DFT results

1. freestanding HfO2 membrane with (-111) faces and 3 cation layers, derived from the monoclinic P21/c polymorph, surface loading of 4 H2O for every 44 Å² of each face: r²SCAN+rVV10 (remark: not checked against measurements) mean bond length of OH bound to 2 cations (at the surface) 2.16 Å, mean Bader charge of OH bound to 2 cations (at the surface) -0.69 e, mean Bader charge of H2O bound to no cations (at the surface) -0.01 e, mean bond length of H2O bound to 1 cation (at the surface) 2.31 Å, mean Bader charge of H2O bound to 1 cation (at the surface) 0.01 e